Relaxed structures from a DFT study of C on Sb's site at the Sb core of the 30° Shockley partial in AlSb (F-43m)

They can include metastable forms and reference structures, such as a clean host or a free molecule. Learned potentials proposed many of the starting structures, and made any amorphous part.

The defect in the dipole's cell (Al288CSb287, charge -2, net moment 1 μB), relaxed in r2SCAN:
576
Lattice="23.3494 -21.4254 1.0394 22.1577 21.4254 -0.9375 0 0 17.4789" pbc="T T T"
Sb 13.62 10.229 -0.398
Al 16.16 11.115 -0.262
Al 31.307 11.164 -0.328
Sb 18.733 6.67 -0.212
Sb 26.312 6.665 -0.178
Al 21.258 7.553 -0.174
Al 28.827 7.559 -0.235
Sb 21.239 10.231 -0.188
Sb 28.803 10.232 -0.239
Al 23.764 11.121 -0.181
Sb 16.188 13.801 -0.23
Al 18.727 14.689 -0.15
Al 26.298 14.697 -0.177
Al 18.784 3.991 -0.142
Al 26.378 3.99 -0.119
Sb 23.775 13.798 -0.142
Sb 18.793 17.367 -0.054
Sb 26.346 17.371 -0.094
Al 21.332 18.276 -0.023
Al 14.146 -3.122 0.229
Al 29.267 -3.127 0.255
Sb 31.919 -7.576 0.427
Sb 34.469 -3.915 0.421
Al 11.681 -6.753 0.468
Al 34.45 -6.623 0.528
Sb 11.68 -4.109 0.455
Sb 9.154 -7.607 0.644
Al 6.705 -3.129 0.783
Al 37.032 -3.069 0.917
Sb 6.829 -0.449 0.946
Al 4.347 0.454 1.024
Sb 44.876 -0.467 1.198
Al 42.387 0.45 1.253
Sb 4.647 3.12 1.324
Sb 37.202 -0.407 1.377
Al 7.239 3.942 1.41
Sb 7.269 6.639 1.5
Al 37.583 4.083 1.627
Sb 37.623 6.747 1.669
Al 9.828 7.487 1.679
Sb 12.46 3.035 1.833
Sb 35.074 3.258 1.815
Al 32.587 7.624 1.806
Sb 32.573 10.283 1.83
Al 12.354 11.153 1.761
Sb 10.312 -0.62 1.876
Al 14.975 3.977 1.947
Sb 14.92 6.662 1.868
Sb 30.095 6.676 1.941
Sb 17.438 10.237 1.938
Al 30.154 4 2.006
Sb 22.531 6.666 2.018
Al 17.451 7.556 1.96
Al 25.05 7.553 2.009
Sb 25.023 10.227 2
Al 19.971 11.124 1.995
Al 27.54 11.12 1.955
Sb 19.991 13.803 2.036
Sb 27.539 13.789 1.993
Sb 32.739 -0.457 2.122
Al 12.705 0.374 2.148
Sb 20.075 3.108 2.064
Sb 27.647 3.101 2.071
Al 22.593 3.991 2.08
Al 22.522 14.697 2.053
Sb 22.582 17.374 2.147
Al 25.114 18.281 2.116
Sb 17.728 -0.455 2.236
Sb 25.271 -0.463 2.214
Al 20.225 0.436 2.215
Al 27.788 0.426 2.179
Sb 20.402 -18.292 2.405
Al 22.928 -17.392 2.372
Al 22.984 -6.688 2.449
Sb 15.365 -4.013 2.447
Sb 22.919 -4.014 2.372
Al 17.868 -3.124 2.383
Al 25.44 -3.133 2.38
Sb 22.997 -14.715 2.45
Al 17.972 -13.785 2.506
Al 25.53 -13.828 2.466
Sb 17.969 -11.11 2.525
Sb 25.552 -11.15 2.49
Al 28.089 -10.273 2.541
Al 20.493 -10.243 2.486
Sb 20.464 -7.572 2.464
Sb 28.077 -7.592 2.506
Al 15.42 -6.68 2.522
Sb 30.566 -4.023 2.483
Al 33.092 -3.083 2.535
Al 30.613 -6.704 2.588
Al 10.398 -3.14 2.61
Al 35.055 0.717 2.622
Sb 33.185 -11.225 2.684
Al 12.938 -10.271 2.652
Sb 12.924 -7.612 2.655
Sb 35.722 -7.569 2.744
Al 7.892 -6.735 2.848
Sb 7.917 -4.08 2.925
Al 38.272 -6.71 2.985
Sb 38.331 -4.028 3.078
Al 8.246 0.395 3.145
Al 40.896 -3.149 3.181
Sb 3.129 -0.461 3.226
Al 0.628 0.449 3.302
Sb 41.153 -0.478 3.422
Al 38.657 0.396 3.52
Sb 8.518 3.054 3.616
Sb 38.808 3.099 3.758
Al 11.094 3.884 3.946
Sb 11.093 6.592 3.919
Al 36.362 7.642 3.866
Al 33.868 4.183 4.009
Sb 33.83 6.823 4
Al 13.623 7.537 4.03
Sb 13.623 10.237 3.974
Al 31.313 11.142 4.039
Al 28.832 7.564 4.132
Sb 28.801 10.235 4.13
Al 16.161 11.129 4.112
Sb 16.185 13.815 4.145
Sb 16.268 3.104 4.178
Sb 31.424 3.106 4.179
Al 18.791 3.993 4.233
Sb 18.731 6.671 4.161
Sb 26.319 6.664 4.193
Al 21.258 7.554 4.197
Sb 21.239 10.232 4.183
Al 23.764 11.122 4.189
Sb 23.777 13.799 4.228
Al 18.728 14.696 4.225
Al 26.3 14.696 4.194
Al 31.509 0.408 4.328
Sb 23.866 3.1 4.278
Al 26.378 3.989 4.252
Sb 18.793 17.375 4.328
Sb 26.35 17.372 4.28
Sb 13.955 -0.469 4.444
Sb 21.493 -0.455 4.42
Sb 29.006 -0.467 4.41
Al 16.449 0.433 4.404
Al 24.004 0.427 4.399
Al 21.336 18.28 4.35
Sb 24.189 -18.295 4.543
Al 21.643 -3.125 4.548
Al 19.149 -17.389 4.607
Al 26.737 -17.403 4.557
Sb 26.802 -14.724 4.646
Al 21.738 -13.822 4.643
Sb 24.257 -7.582 4.644
Al 19.196 -6.682 4.65
Sb 19.133 -4.012 4.577
Sb 26.727 -4.028 4.588
Al 14.103 -3.134 4.638
Al 29.253 -3.131 4.631
Sb 19.213 -14.704 4.679
Al 29.354 -13.86 4.715
Sb 29.375 -11.169 4.734
Sb 21.752 -11.145 4.669
Al 24.279 -10.259 4.67
Al 16.713 -10.23 4.728
Sb 16.68 -7.563 4.711
Al 26.788 -6.703 4.674
Sb 14.2 -11.121 4.831
Sb 31.927 -7.589 4.793
Al 11.654 -6.721 4.842
Sb 11.618 -4.061 4.808
Sb 34.486 -3.918 4.785
Al 31.922 -10.295 4.851
Al 34.457 -6.628 4.895
Sb 9.145 -7.622 5.011
Al 6.716 -3.152 5.147
Al 35.109 0.717 5.239
Al 37.069 -3.106 5.266
Sb 6.931 -0.472 5.333
Al 4.427 0.448 5.414
Sb 44.865 -0.461 5.579
Al 42.357 0.446 5.65
Sb 37.422 -0.477 5.726
Sb 4.658 3.122 5.699
Al 7.23 3.983 5.781
Sb 7.266 6.667 5.878
Al 37.608 4.085 5.956
Sb 37.632 6.747 6.019
Sb 35.117 3.235 6.137
Al 9.826 7.496 6.088
Al 12.354 11.154 6.137
Sb 12.435 3.06 6.225
Sb 14.914 6.662 6.246
Al 32.582 7.637 6.213
Sb 32.569 10.294 6.22
Al 14.968 3.977 6.339
Al 30.145 4.006 6.346
Sb 30.09 6.683 6.313
Al 17.446 7.553 6.333
Sb 17.437 10.234 6.307
Al 27.536 11.108 6.329
Sb 20.069 3.104 6.441
Sb 27.641 3.101 6.443
Sb 22.526 6.661 6.389
Al 25.047 7.547 6.378
Sb 25.017 10.221 6.371
Al 19.971 11.119 6.366
Sb 19.995 13.798 6.404
Sb 27.526 13.777 6.368
Al 22.526 14.695 6.424
Sb 32.951 -0.398 6.471
Al 22.589 3.986 6.454
Sb 22.591 17.372 6.516
Al 25.122 18.281 6.492
Sb 17.694 -0.453 6.625
Sb 25.248 -0.468 6.615
Al 20.205 0.432 6.595
Al 27.753 0.426 6.584
Al 22.93 -17.398 6.739
Sb 22.918 -4.017 6.747
Al 12.756 0.436 6.677
Sb 20.398 -18.294 6.774
Sb 23 -14.719 6.818
Al 25.534 -13.83 6.831
Sb 20.463 -7.572 6.837
Al 22.984 -6.69 6.822
Sb 15.355 -4.015 6.831
Sb 30.591 -4.002 6.844
Al 17.858 -3.122 6.754
Al 25.438 -3.138 6.754
Al 17.978 -13.781 6.88
Sb 17.97 -11.106 6.913
Sb 25.557 -11.15 6.855
Al 28.095 -10.269 6.905
Al 20.494 -10.243 6.857
Sb 28.087 -7.585 6.87
Al 15.412 -6.681 6.905
Al 30.625 -6.69 6.948
Al 33.122 -3.049 6.891
Al 12.928 -10.244 7.028
Sb 12.901 -7.577 7.034
Sb 33.184 -11.219 7.071
Sb 35.72 -7.568 7.119
Al 10.397 -3.293 7.068
Sb 10.414 -0.669 7.087
Al 7.881 -6.766 7.222
Sb 7.885 -4.111 7.311
Al 38.267 -6.706 7.367
Sb 38.315 -4.022 7.473
Al 40.877 -3.137 7.559
Sb 3.164 -0.462 7.594
Al 8.11 0.469 7.61
Al 0.662 0.448 7.656
Sb 41.066 -0.457 7.823
Al 38.559 0.475 7.966
Sb 8.51 3.1 7.995
Sb 38.791 3.152 8.137
Al 36.37 7.614 8.223
Sb 11.093 6.545 8.319
Sb 13.618 10.226 8.347
Al 11.13 3.81 8.414
Al 33.867 4.059 8.353
Sb 33.857 6.731 8.358
Al 13.611 7.523 8.412
Al 31.305 11.156 8.416
Sb 31.391 3.131 8.537
Sb 18.722 6.66 8.533
Al 28.826 7.557 8.507
Sb 28.8 10.23 8.505
Al 16.158 11.113 8.484
Sb 16.189 13.799 8.512
Al 31.599 0.466 8.617
Sb 16.245 3.084 8.566
Al 18.768 3.98 8.606
Al 26.377 3.988 8.625
Sb 26.311 6.663 8.566
Al 21.25 7.547 8.568
Sb 21.234 10.225 8.555
Al 23.76 11.118 8.562
Sb 23.774 13.796 8.603
Al 18.729 14.688 8.591
Al 26.298 14.691 8.573
Sb 29.09 -0.46 8.745
Sb 23.863 3.096 8.651
Sb 18.798 17.367 8.684
Sb 26.345 17.369 8.662
Al 21.338 18.275 8.713
Sb 21.448 -0.458 8.815
Al 16.416 0.407 8.82
Al 23.966 0.423 8.786
Sb 24.191 -18.296 8.911
Al 26.735 -17.403 8.928
Sb 19.128 -4.013 8.944
Al 21.635 -3.126 8.919
Al 19.154 -17.389 8.978
Sb 19.217 -14.708 9.047
Sb 26.799 -14.723 9.015
Al 21.741 -13.822 9.01
Sb 21.758 -11.144 9.036
Al 24.285 -10.259 9.037
Sb 24.267 -7.583 9.01
Al 19.19 -6.681 9.02
Al 26.798 -6.702 9.041
Sb 26.74 -4.025 8.955
Al 14.123 -3.13 9.036
Al 29.269 -3.129 8.992
Sb 13.898 -0.474 9.043
Al 29.344 -13.845 9.09
Sb 29.37 -11.158 9.105
Al 16.703 -10.208 9.11
Sb 16.662 -7.526 9.11
Sb 14.204 -11.146 9.181
Al 31.913 -10.274 9.221
Sb 31.92 -7.574 9.163
Sb 34.469 -3.914 9.158
Al 11.649 -6.718 9.254
Al 34.451 -6.621 9.266
Sb 11.631 -4.051 9.291
Sb 9.139 -7.614 9.394
Al 6.715 -3.165 9.544
Al 37.032 -3.069 9.654
Sb 6.896 -0.485 9.774
Al 4.402 0.45 9.818
Sb 44.89 -0.467 9.919
Al 42.398 0.449 9.98
Sb 37.199 -0.407 10.111
Sb 4.644 3.125 10.076
Al 7.209 4 10.167
Sb 7.257 6.683 10.25
Al 37.584 4.082 10.359
Sb 37.624 6.745 10.396
Al 9.816 7.523 10.446
Al 32.59 7.627 10.548
Al 12.353 11.161 10.503
Sb 35.076 3.258 10.553
Sb 14.898 6.627 10.617
Sb 32.578 10.287 10.574
Sb 12.462 2.831 10.674
Al 14.916 3.932 10.731
Al 30.157 4.001 10.747
Sb 30.098 6.678 10.682
Al 17.429 7.528 10.707
Sb 17.429 10.215 10.681
Sb 25.017 10.218 10.742
Al 19.96 11.11 10.738
Al 27.536 11.109 10.701
Sb 27.532 13.777 10.745
Sb 20.058 3.093 10.808
Sb 27.651 3.101 10.811
Al 22.579 3.979 10.824
Sb 22.52 6.654 10.76
Al 25.041 7.545 10.752
Sb 19.984 13.792 10.777
Al 22.514 14.69 10.797
Sb 32.741 -0.457 10.86
Al 27.8 0.426 10.921
Sb 22.572 17.368 10.889
Al 25.101 18.279 10.868
Sb 25.287 -0.467 10.959
Al 20.142 0.425 10.991
Sb 20.407 -18.295 11.14
Al 22.933 -17.395 11.108
Sb 22.924 -4.019 11.111
Al 17.851 -3.108 11.111
Al 25.444 -3.138 11.119
Sb 17.615 -0.45 11.065
Sb 23 -14.718 11.187
Al 17.976 -13.793 11.246
Al 25.532 -13.83 11.201
Sb 25.554 -11.152 11.227
Al 20.497 -10.243 11.224
Sb 20.469 -7.572 11.201
Sb 28.078 -7.594 11.245
Al 22.99 -6.691 11.187
Sb 30.568 -4.021 11.221
Sb 17.976 -11.12 11.27
Al 28.09 -10.274 11.281
Al 30.613 -6.701 11.324
Al 15.4 -6.603 11.31
Sb 15.327 -3.908 11.285
Al 33.093 -3.083 11.274
Sb 33.178 -11.199 11.433
Al 12.949 -10.286 11.382
Sb 12.943 -7.631 11.383
Al 35.056 0.717 11.36
Sb 35.722 -7.563 11.483
Al 7.888 -6.761 11.609
Al 10.407 -3.28 11.58
Al 13.018 0.156 11.632
Al 38.272 -6.707 11.724
Sb 7.891 -4.108 11.707
Sb 38.33 -4.026 11.815
Al 40.894 -3.147 11.917
Sb 3.105 -0.461 11.972
Al 0.61 0.451 12.034
Al 8.1 0.469 12.008
Sb 41.151 -0.476 12.147
Sb 10.48 -0.684 12.238
Al 38.655 0.398 12.251
Sb 8.508 3.11 12.354
Sb 38.807 3.101 12.494
Al 36.37 7.627 12.599
Al 11.132 3.879 12.701
Al 33.871 4.182 12.748
Sb 11.088 6.59 12.659
Sb 33.833 6.822 12.739
Sb 13.619 10.237 12.713
Al 13.614 7.538 12.77
Al 31.333 11.168 12.783
Sb 16.196 2.951 12.916
Sb 31.428 3.105 12.918
Sb 18.695 6.603 12.9
Sb 26.324 6.668 12.931
Al 21.225 7.517 12.936
Al 28.839 7.573 12.872
Sb 21.222 10.202 12.922
Sb 28.819 10.247 12.872
Al 16.157 11.124 12.851
Al 23.748 11.104 12.93
Sb 16.181 13.812 12.883
Al 26.287 14.685 12.942
Sb 23.869 3.1 13.014
Al 18.719 3.905 12.971
Al 26.381 3.992 12.989
Sb 23.765 13.784 12.971
Al 18.721 14.693 12.964
Sb 26.329 17.361 13.029
Sb 21.497 -0.461 13.143
Sb 29.016 -0.468 13.149
Al 24.006 0.427 13.13
Al 31.517 0.407 13.068
Sb 18.781 17.372 13.066
Al 21.321 18.279 13.088
C 14.09 -0.506 13.235
Al 15.967 0.21 13.159
Sb 24.179 -18.294 13.287
Al 19.151 -17.395 13.342
Al 26.725 -17.399 13.306
Sb 19.128 -4.005 13.309
Sb 26.731 -4.031 13.328
Al 21.638 -3.13 13.281
Sb 19.217 -14.713 13.415
Sb 26.794 -14.72 13.388
Al 21.739 -13.823 13.379
Sb 21.755 -11.146 13.406
Al 24.281 -10.261 13.408
Sb 16.689 -7.555 13.445
Sb 24.261 -7.585 13.382
Al 19.203 -6.671 13.384
Al 26.791 -6.706 13.414
Al 29.256 -3.132 13.371
Al 14.14 -2.548 13.354
Al 29.343 -13.852 13.473
Sb 29.37 -11.162 13.482
Al 16.716 -10.226 13.463
Sb 31.923 -7.574 13.535
Sb 34.486 -3.914 13.524
Sb 14.213 -11.142 13.557
Al 31.914 -10.275 13.596
Al 11.75 -6.757 13.599
Al 34.456 -6.623 13.634
Sb 11.859 -4.111 13.602
Sb 9.197 -7.588 13.761
Al 6.683 -3.142 13.91
Al 37.07 -3.103 14.004
Al 35.113 0.716 13.977
Sb 6.804 -0.461 14.137
Al 4.336 0.463 14.186
Sb 44.835 -0.462 14.305
Al 42.336 0.448 14.382
Sb 4.639 3.129 14.448
Sb 37.428 -0.474 14.463
Al 7.223 3.966 14.546
Sb 7.262 6.656 14.628
Al 37.609 4.084 14.697
Sb 37.633 6.745 14.761
Al 9.819 7.509 14.815
Al 13.125 0.195 14.869
Sb 12.492 2.902 14.884
Sb 35.118 3.234 14.876
Al 12.351 11.158 14.874
Al 14.955 3.964 15.041
Sb 14.913 6.651 14.975
Al 32.585 7.636 14.951
Sb 17.434 10.223 15.042
Sb 32.579 10.293 14.96
Al 30.147 4.006 15.084
Sb 22.525 6.657 15.124
Sb 30.093 6.683 15.051
Al 17.442 7.54 15.065
Al 25.046 7.549 15.114
Sb 25.022 10.223 15.108
Al 19.965 11.112 15.103
Al 27.542 11.117 15.065
Sb 19.986 13.79 15.142
Sb 27.544 13.786 15.105
Sb 10.576 -0.691 15.162
Sb 32.955 -0.397 15.214
Sb 20.064 3.096 15.169
Sb 27.643 3.102 15.18
Al 22.584 3.982 15.186
Al 22.514 14.688 15.163
Al 25.092 18.275 15.231
Sb 17.648 -0.458 15.252
Sb 25.258 -0.469 15.341
Al 20.163 0.425 15.278
Al 27.759 0.427 15.318
Sb 22.568 17.364 15.254
Sb 20.39 -18.295 15.515
Al 22.919 -17.393 15.481
Sb 22.918 -4.02 15.482
Sb 15.336 -3.915 15.459
Al 17.858 -3.109 15.496
Al 25.437 -3.138 15.491
Sb 22.994 -14.715 15.558
Al 17.981 -13.79 15.613
Al 25.527 -13.826 15.573
Sb 17.977 -11.118 15.639
Sb 25.554 -11.147 15.597
Al 20.497 -10.242 15.594
Sb 20.467 -7.571 15.571
Sb 28.086 -7.583 15.615
Al 22.987 -6.691 15.559
Al 15.409 -6.606 15.594
Sb 30.591 -3.999 15.587
Al 33.123 -3.048 15.632
Al 28.092 -10.266 15.653
Al 30.623 -6.685 15.693
Al 10.459 -3.302 15.722
Sb 33.179 -11.209 15.805
Al 12.955 -10.294 15.766
Sb 12.959 -7.645 15.775
Sb 35.717 -7.565 15.858
Al 7.899 -6.734 15.957
Sb 7.921 -4.077 16.044
Al 38.265 -6.705 16.105
Sb 38.312 -4.02 16.213
Al 40.873 -3.136 16.3
Sb 3.065 -0.467 16.329
Al 8.284 0.362 16.287
Al 0.593 0.458 16.394
Sb 41.064 -0.456 16.567
Al 38.557 0.475 16.709
Sb 8.548 3.025 16.713
Sb 38.788 3.153 16.881
Al 11.149 3.797 17.02
Sb 11.108 6.533 17.004
Al 36.373 7.607 16.972
Al 33.868 4.056 17.092
Sb 33.858 6.728 17.097
Al 13.617 7.527 17.134
Sb 16.27 3.092 17.27
Sb 31.39 3.13 17.277
Sb 14.011 -0.467 17.417
Al 31.597 0.465 17.358
Sb 23.864 3.098 17.383
Sb 21.453 -0.457 17.496
Sb 29.087 -0.459 17.486
Al 16.493 0.413 17.483
Al 23.968 0.424 17.5
Sb 24.178 -18.291 17.653
Al 19.15 -17.387 17.721
Al 26.723 -17.394 17.673
Sb 19.131 -4.015 17.68
Sb 26.737 -4.022 17.695
Al 21.636 -3.124 17.652
Sb 19.214 -14.707 17.789
Sb 26.793 -14.716 17.757
Al 29.344 -13.854 17.837
Al 21.738 -13.82 17.752
Sb 29.37 -11.164 17.849
Sb 21.755 -11.142 17.777
Al 24.282 -10.257 17.779
Al 16.705 -10.213 17.823
Sb 24.264 -7.581 17.753
Sb 16.668 -7.533 17.787
Al 19.194 -6.682 17.754
Al 26.795 -6.699 17.783
Sb 14.21 -11.156 17.939
Al 31.913 -10.277 17.963
